Calculated properties

A Si atom (bonded to 3 C at 1.84 to 1.85 Å; 2.2 Å from the defect's centre; 1.2 Å into the 4H-SiC from the interface at the Si face (0001) of 4H-SiC) at an O vacancy with added F (charge 0; spin moment 1 μB; 1.0 Å into the amorphous SiO2 from the interface at the Si face (0001) of 4H-SiC) in a stack of SiO$_2$/4H-SiC structure with polar interfaces was studied in HSE06 ΔSCF (remark: atoms' shifts narrowly missed their lab check; one small model of the interface; the mean of any spin-split line; the frozen core made Si's shifts 12% too large in test molecules), where its Si 2p chemical shift relative to the same atom in the absence of the defect equals -0.73 eV.

Within PBEsol ΔSCF on HSE06 geometries, a Si atom (bonded to 4 Si at 2.31 to 2.36 Å; 2.4 Å from the defect's centre; 4.8 Å into the Si from the interface) at a Si vacancy (charge +1; spin moment 1 μB; 3.4 Å into the Si from the interface) in a stack of model structure 3 for the SiO$_2$-on-Si(001) system (remark: atoms' shifts narrowly missed their lab check; one small model of the interface; the mean of any spin-split line; atoms move off their sites; the defect has rebonded away from its first site; the frozen core made Si's shifts 12% too large in test molecules) is found to have a Si 2p CLS vs. the average BE inside defect-free Si of 0.06 eV.

Within r²SCAN ΔSCF on HSE06 geometries, a Si atom (bonded to 3 O at 1.60 to 1.66 Å and 1 N at 1.78 Å; 2.4 Å from the defect's centre; 1.1 Å into the amorphous SiO2 from the interface at the N face (000-1) of GaN) at an O vacancy (charge +2; 1.3 Å into the amorphous SiO2 from the interface at the N face (000-1) of GaN) in a stack of GaN/SiO$_2$ heterostructure formed on the polar surfaces of GaN (remark: atoms' shifts narrowly missed their lab check; one small model of the interface; includes a wider rearrangement of the stack; the frozen core made Si's shifts 12% too large in test molecules) is found to have a Si 2p BE shift (reference: mean peak position inside the amorphous SiO$_2$, defect absent) of 0.94 eV.

A Si atom (bonded to 1 O at 1.65 Å, 1 Br at 2.25 Å, 1 Si at 2.31 Å and 1 Ge at 2.32 Å; bonded to the added Br; 0.8 Å into the Si0.75Ge0.25 from the Si0.75Ge0.25/SiO2 interface at the channel's upper face) at a Si dangling bond (backed by one Ge, one O and one Si) with added Br (charge 0; 0.2 Å into the Si0.75Ge0.25 from the Si0.75Ge0.25/SiO2 interface at the channel's upper face) in a stack of HfO$_2$/SiO$_2$/strained-Si$_{0.75}$Ge$_{0.25}$(001) stack (Si in-plane lattice parameter) was studied in r²SCAN ΔSCF on HSE06 geometries (remark: atoms' shifts narrowly missed their lab check; one small model of the interface; the alloy is an ordered stand-in; the frozen core made Si's shifts 12% too large in test molecules), where its Si 2p chemical shift relative to the same atom in the absence of the defect equals 0.60 eV.